Calculated properties

Calculations on a Cl atom (in Cl3Si; bonded to Si; one of 2 alike) of reacted SiCl4 (split into Cl3Si (on Pd) and Cl (on Pd)) on pristine palladium (111) substrate (adsorbate coverage of 0.95 per nm²) with r2SCAN+rVV10 (remark: other products may be lower) yield a bond length Cl-Si of 2.10 Å and a height above the adsorbate-free surface's top heavy atom of 2.9 Å.
With r2SCAN+rVV10, we obtain for a Cl atom (bonded to Si, and to Al of the surface) of intact adsorbed SiH2Cl2 on bare a-Al$_{2}$O$_{3}$ surface (adsorbate coverage of 0.90 per nm²) (remark: one small patch, and a learned potential made the glass; at best metastable, as a reacted form is lower) a bond length Cl-Si of 2.11 Å, a bond length Cl-Al (to the surface) of 2.48 Å and a height above the adsorbate-free surface's top heavy atom of 1.8 Å.